## CsRbTlAlS₄ (C2/c)
DFT-r2SCAN results
mass per unit volume: 3.98 g/cm3
energy above the convex hull of competing phases: 11 meV per atom
E_coh: 3.53 eV/atom

## LiB₁₈N₁₈ (P3m1), nonmagnetic calculation
r²SCAN+D4 results
mass per unit volume: 2.31 g/cm3
N(EF): 0.12 per eV per atom

## Ga₄C₃ (R3̄m)
DFT-r2SCAN results
mass per unit volume: 6.06 g/cm3
E_coh: 4.42 eV/atom

## Ir₄Be₃Zn (P4/mmm)
DFT-r2SCAN results
mass per unit volume: 15.54 g/cm3
energy above the convex hull of competing phases: 23 meV per atom
E_coh: 5.64 eV/atom
N(EF): 0.57 per eV per atom

## Ca₂BiI (C2/c)
r²SCAN+rVV10 results
mass per unit volume: 5.00 g/cm3
energy above the convex hull of competing phases: 8 meV per atom
E_coh: 3.48 eV/atom

## Hf₂HSe (P4/nmm)
r²SCAN+rVV10 results
mass per unit volume: 10.95 g/cm3
energy above the convex hull of competing phases: 81 meV per atom
E_coh: 5.44 eV/atom
N(EF): 0.18 per eV per atom

## ThP2O7 (P21)
DFT-r2SCAN results
mass per unit volume: 3.76 g/cm3
energy above the convex hull of competing phases: 25 meV per atom
E_coh: 6.22 eV/atom
experiment: ThP2O7 (α, cubic, Pa-3): density = 4.06 g/cm³ (powder)

## Be2Sc2Al4O11 (C2/c)
DFT-r2SCAN results
mass per unit volume: 3.65 g/cm3
E_coh: 6.46 eV/atom

## CuIn₃₁P₃₁I (R3m)
DFT-PBEsol results
mass per unit volume: 4.80 g/cm3
energy above the convex hull of competing phases: 18 meV per atom

## Zr5CTe3 (P63/mcm), no spin
DFT-r2SCAN results
mass per unit volume: 7.76 g/cm3
E_coh: 5.54 eV/atom
N(EF): 0.495 per eV per atom

## TaOCl₂ (C2/m)
r²SCAN+rVV10 results
mass per unit volume: 5.59 g/cm3
energy above the convex hull of competing phases: -3 meV per atom
E_coh: 5.61 eV/atom

## NaLa4Pd15 (R-3m)
DFT-r2SCAN results
mass per unit volume: 10.00 g/cm3
energy above the convex hull of competing phases: 31 meV per atom
E_coh: 4.58 eV/atom
N(EF): 0.30 per eV per atom